First-principles data

HSE06 (partly with r²SCAN force constants) + T-matrix and Boltzmann transport run on 4H-SiC in P63mc, Ca on Si's site, 4H polytype, quasi-cubic (k) Si site, charge +1, 3 unpaired electrons, no free-carrier scattering, 1e20 defects/cm³, averaged over directions (remark: the same calculation in r2SCAN missed its lab check on dopants that give free carriers; leaves out scattering by the defect's spin or reorientation; from a small supercell, whose images affect the defect strongly) finished: lattice thermal conductivity at 300 K with defect scattering from the mass difference only = 406 W/m-K